First-principles data

Within r2SCAN+rVV10, interstitial Al in rhombohedral Bi2Se3 (space group R-3m) is found to have a distance from the Al atom to its nearest neighbour, Se (charge +3) of 2.34 Å.